formula  symmetry  system  method  remark  result
MoB2O6  Pmn2_1, No. 31  -  r²SCAN+U  -  density ρ 2.99 g/cm^3; formation energy ΔE_cp relative to the most competing phases 60 meV per atom
PtGa  P2_13, No. 198  -  PBEsol  -  magnetization M 0.00 Bohr magnetons per atom
ScTi8N9  I4/mmm, No. 139  -  r2SCAN  -  formation energy from the elements -1.96 eV atom⁻¹
Ge2TeSe  P2_1/m, No. 11  -  optB86b-vdW  -  density ρ 5.83 g/cm^3; formation energy ΔE_cp relative to the most competing phases 30 meV per atom
SrLaPt6P2  P-4m2, No. 115  -  r2SCAN  -  formation energy from the elements -1.05 eV atom⁻¹
SbTe2  P6_3mc, No. 186  -  r²SCAN+D4  -  density ρ 6.35 g/cm^3; electronic density of states at the Fermi level N(E_F) 0.658 per eV per atom
CsTi4W6In4  P4/mmm  -  r²SCAN+rVV10  -  density ρ 9.48 g/cm^3; formation energy ΔE_cp relative to the most competing phases 135 meV per atom; cohesive energy of the solid 5.47 eV atom⁻¹; electronic density of states at the Fermi level N(E_F) 0.56 per eV per atom
TiBe3  R-3m, No. 166  -  r²SCAN+rVV10  -  magnetization M 0.23 Bohr magnetons per atom
InCrNbO7  P-3  -  r2SCAN  -  optical dielectric constant calculated with r2SCAN 4.84
InGaF4  Cc, No. 9  (001) slab  r2SCAN  -  specific surface energy 0.39 J/m^2
Tl2Mg12Cd4InAlSe18  Pm, No. 6  (001) slab  r2SCAN  may be polar  specific surface energy 0.82 J/m^2
NiHf11O24  P-1  -  r2SCAN  -  shear modulus μ 98 GPa; Young modulus 257 GPa
Hf4Zr16O37S  P1  -  r2SCAN  -  calculated smallest direct gap 1.50 eV
NaGdZn6V16O48  P1  -  r2SCAN  the magnetic order is undecided  magnetization M 0.10 Bohr magnetons per atom
Ba2BeIn2Se6  Cc, No. 9  -  r²SCAN+rVV10  -  magnetization M 0.00 Bohr magnetons per atom
Li4NiHfO6  C2, No. 5  -  HSE06  -  calculated band gap 2.88 eV